compound  space group  method  ΔE$_{f}$ [eV/atom]
AlSiCN  P3m1  r²SCAN+rVV10  -0.50
Ba$_{2}$P$_{7}$Br  #11  r²SCAN+rVV10  -0.94